Calculated properties

RhCo7 (Fm-3m), on the lattice of RhCu7; PBEsol; D(E) averaged from about 0.2 eV below to about 0.2 eV above E_F 1.254 states/eV per atom; spin polarization near the Fermi level -67.84 %; highest spin moment of any atom 1.853 Bohr magnetons
HgSnZn2Te4 (C2/m); PBEsol; D(E) averaged from about 0.2 eV below to about 0.2 eV above E_F 0.251 states/eV per atom; shear modulus (VRH average) 26.22 GPa; Hill-averaged Young's modulus 68.21 GPa; Voigt-Reuss-Hill Poisson ratio ν_VRH 0.301; polycrystalline longitudinal sound velocity 3.437 km s⁻¹; transverse elastic wave velocity in the polycrystal 1.835 km s⁻¹
Nb4B2SnP (P-6m2); HISS; D(E) averaged from about 0.2 eV below to about 0.2 eV above E_F 0.297 states/eV per atom
TiBC (P6_3/mmc), on the lattice of ScBC; LDA; D(E) averaged from about 0.2 eV below to about 0.2 eV above E_F 0.556 states/eV per atom